Simulation summary

We ran DFT-r2SCAN on MnNiRh4Ga2 [P4/mmm] and found that its site moments (Mn) is 3.87 μB, its site moments (Ni) is 1.18 μB and its site moments (Rh) is 0.52 μB.
When monoclinic Ge1 O4 Rb2 Tl2 [P21/m, No. 11] is calculated with r2SCAN+rVV10, the electron mass within layers is 0.59 m_e, the electron density of states mass is 1.7 m_e, the effective density of conduction states at 300 K is 5.7e+19 per cm³, the distance to the next conduction band is 0.00 eV, the hole mass is 2.0 m_e and the hole mass within layers is 2.4 m_e.
When BaCa2Mg2 [P4/mbm] is calculated with DFT-r2SCAN, the states at the Fermi level per eV per atom of its element (Ba 5d) is 1.10 and the states at the Fermi level per eV per atom of its element (Ca 3d) is 0.89.
We ran r2SCAN+rVV10 on monoclinic Ag1 I6 K5 [C2/m, No. 12] and found that its mean Bader basin volume (K) is 22.5 Å³, its mean Bader basin volume (Ag) is 23.1 Å³ and its mean Bader basin volume (I) is 57.1 Å³.
We ran DFT-r2SCAN on monoclinic P1 Pt1 Zr2 [P21/m, No. 11] and found that its permittivity at 633 nm (ε1) is 5.6 and its permittivity at 633 nm (ε2) is 16.
When RbNd2CuS4 [Cmcm] is calculated with DFT-r2SCAN, the electron density of states mass is 0.84 m_e, the effective density of conduction states at 300 K is 1.9e+19 per cm³, the distance to the next conduction band is 0.00 eV, the hole mass is 1.9 m_e, the hole density of states mass is 2.2 m_e and the effective density of valence states at 300 K is 8.1e+19 per cm³.
When BaTc2O8 [C2/m] is calculated with r2SCAN with spin–orbit coupling, the valence spin splitting is 0.00 meV, the valence spin splitting coefficient α is 0.00 eV Å, the conduction spin splitting is 0.00 meV and the conduction spin splitting coefficient α is 0.00 eV Å.
When triclinic C24H23BrO3 [P1, No. 1] is calculated with r2SCAN+rVV10, the mean Bader charge (C) is 0.11 e, the mean Bader charge (H) is 0.05 e, the mean Bader charge (O) is -1.18 e and the mean Bader charge (Br) is -0.14 e.
When Li2CoBr4 [P2/m] is calculated with r2SCAN+U, the volume is 23 Å³/atom.
We ran r2SCAN+rVV10 on monoclinic Cs1 K1 Re1 S4 [P21/m, No. 11] and found that its nearest neighbours (Re–S) is 2.17 Å, its nearest neighbours (K–S) is 3.16 Å and its nearest neighbours (Cs–S) is 3.51 Å.
We ran DFT-r2SCAN on Ta4NbRu [Cmmm] and found that its mean Bader charge (Ta) is 0.34 e, its mean Bader charge (Nb) is 0.12 e and its mean Bader charge (Ru) is -1.48 e.
When trigonal As1 Br2 Ce2 [P-3m1, No. 164] is calculated with DFT-HSE06, the calculated band gap is 0.0 eV.